First-principles data

Task: estimate the RPBE-D3//r2SCAN+rVV10 result for HI adsorbed on Si(100)-(2×1), with one OH and one H on each dimer, and every OH on the same side of the row (coverage 0.85 per nm², intact) (remark: not checked against measurements; at best metastable, as a reacted form is lower in r2SCAN+rVV10).
Answer: adsorption energy (negative if bound) -0.28 eV

Task: estimate the RPBE-D3//r2SCAN+rVV10 result for InMe3 adsorbed on aminated monoclinic HfO2(001), with 3.8 bridging NH2 and 3.8 bridging OH per nm² (coverage 0.95 per nm², intact) (remark: not checked against measurements; the surface is metastable, as it has a lower form).
Answer: adsorption energy (negative if bound) -0.94 eV